* a-Al2SiO5, one He atom: rev-vdW-DF2 on r2SCAN+rVV10 geometries (remark: not checked against measurements; a learned potential made the glass; in some cells counted from a lower form of the glass) median diffusion barrier over 5 cells (highest point on the lowest-barrier path through the glass, relative to the lowest-energy site) 0.97 eV
* trigonally bonded (sp²) a-BN, one Ne atom, at the bottleneck of one simulation cell, within a ring of 9 B and 9 N, centered 2.17 Å from the nearest atom of the unperturbed glass, shortest contact Ne···N 2.36 Å: PBE0-D3(BJ) on r2SCAN+rVV10 geometries (remark: not checked against measurements; the glass is a bond-switching model; counted from a lower form of the glass) migration barrier from the lowest-energy site to the highest saddle point on the most favorable path through the glass 0.62 eV